Computed values

Compound & Symmetry & Case & Theory & Remark & net magnetization [μB/atom] & experimental value \\
\hline
CoPt2Ni9 & P4/mmm & - & TM & - & 0.7 & - \\
AuIn$_{3}$Nd & I4mm, tetragonal & on the lattice of NdCuIn3 & PBEsol & - & 0.7 & - \\
hexagonal MnNiSi & - & - & PBEsol+SOC & - & 0.8 & MnNiSi (phase not stated): saturation moment per atom 0.837 μB (4.2 K, at 21.6 kOe) \\
NbO$_{8}$Ti$_{2}$V & C222, orthorhombic & on the lattice of NbWTi2O8 & LAK & - & 0.2 & - \\
NiO & Cmce & on the lattice of CuO & SCAN & - & 1.0 & - \\
MnRh2S4 & Fd-3m & - & MS2 & - & 0.0 & - \\
MnPd$_{2}$Pt & P4/mmm, tetragonal & - & r²SCAN & - & 1.2 & - \\
CoRhPt4 & Cmmm & - & LAK & - & 0.9 & - \\
H$_{6}$LiMnNa$_{2}$ & P$\bar{3}$m1, trigonal & - & MN15-L & - & 0.4 & - \\
CrF$_{6}$Sb & R$\bar{3}$, rhombohedral & on the lattice of MoSbF6 & r²SCAN & - & 0.4 & - \\
Cl$_{5}$NiRb$_{2}$ & I4mm, tetragonal & - & HISS & - & 0.1 & - \\
Ca2CoWO6 & P21/c & spins alternating (001) planes & r²SCAN & - & 0.0 & - \\
Ag$_{2}$Ni$_{3}$Rh & Amm2, orthorhombic & - & HISS & - & 0.5 & - \\
AlCr$_{2}$N & P6$_{3}$/mmc, hexagonal & - & PBEsol & - & 0.1 & - \\
Al$_{5}$CoCu$_{2}$NiRu & Amm2, orthorhombic & -1.2% uniaxial strain along [001] & r²SCAN & - & 0.0 & - \\
InNiPd$_{2}$ & P4/mmm, tetragonal & - & LDA & - & 0.1 & - \\
CmO$_{2}$ & Fm$\bar{3}$m, cubic & - & PBEsol+U+SOC & - & 1.9 & - \\
Ni$_{5}$PdPt$_{4}$ & P4/mmm, tetragonal & - & HSE06 & - & 0.7 & - \\
B$_{2}$Fe$_{3}$In$_{2}$ & Cmmm, orthorhombic & spins ferromagnetic & TM & - & 0.6 & - \\
Ga$_{2}$MnRh$_{3}$ & P$\bar{3}$m1, trigonal & spins up-up-down-down & rev-vdW-DF2 & - & 0.0 & - \\
AgAl$_{5}$Co$_{4}$ & P4/mmm, tetragonal & - & PBEsol & - & 0.0 & - \\
Se$_{6}$Sn$_{2}$V & C2/m, monoclinic & +3% uniaxial strain along [010] & HSE06+D3(BJ) & doubtful: the k-mesh, or the interpolation on it, may be too coarse & 0.1 & - \\
CoFe$_{3}$Hf$_{4}$ & Pmmm, orthorhombic & - & r²SCAN & - & 0.2 & - \\
CoV & Pm-3m & - & LAK & - & 1.0 & - \\